Computed values

Q: What does HSE06-D3(BJ)//r²SCAN+rVV10 with a ωB97M-V cluster correction give for the reaction O-GaEt2* + N2H4 → O-GaEt(NHNH2)* + C2H6 (co-reactant's ligand exchange; following O-H* + GaEt3 → O-GaEt2* + C2H6; the grafted Ga is bonded to one O and one OH of the surface) on α-cristobalite SiO2(101) at a hydroxyl coverage of 4.9 nm⁻² (one OH per silanol Si) (1.63 nm² supercell) (remark: r2SCAN+rVV10 missed its lab check on barriers)?
A: The activation barrier (from the adsorbed state) is 1.35 eV, the transition-state energy (relative to the separated reactants) is 0.24 eV and the reverse barrier (from the adsorbed products) is 1.03 eV.